DFT-r2SCAN gives Al7Au4Y3 in C2/m, No. 12 (remark: metallic, and in good metals electrons carry most of the heat) a B/G ratio of 1.74, a speed of longitudinal sound waves of 4.95 km s⁻¹, a transverse acoustic velocity of 2.82 km s⁻¹, an average sound speed v_avg of 3.14 km s⁻¹, a characteristic Debye temperature Θ of 350 K and a minimum lattice thermal conductivity κ_min of 0.83 W/(m·K).
DFT-r2SCAN gives Ni12Tb2P7 in P-6, No. 174 (remark: metallic, and in good metals electrons carry most of the heat) a B/G ratio of 2.34, a speed of longitudinal sound waves of 6.03 km s⁻¹, a transverse acoustic velocity of 3.15 km s⁻¹, an average sound speed v_avg of 3.52 km s⁻¹, a characteristic Debye temperature Θ of 455 K and a minimum lattice thermal conductivity κ_min of 1.3 W/(m·K).
r²SCAN+rVV10 gives C6H8CdN10O4 in C2/c, No. 15 a B/G ratio of 2.81, a speed of longitudinal sound waves of 3.78 km s⁻¹, a transverse acoustic velocity of 1.86 km s⁻¹, an average sound speed v_avg of 2.08 km s⁻¹, a characteristic Debye temperature Θ of 286 K and a minimum lattice thermal conductivity κ_min of 0.89 W/(m·K).
r²SCAN+rVV10 predicts that La2MnSb4 in P-4m2 (remark: metallic, and in good metals electrons carry most of the heat) has a B/G ratio of 2.00, a speed of longitudinal sound waves of 3.87 km s⁻¹, a transverse acoustic velocity of 2.12 km s⁻¹, an average sound speed v_avg of 2.36 km s⁻¹, a characteristic Debye temperature Θ of 228 K and a minimum lattice thermal conductivity κ_min of 0.48 W/(m·K).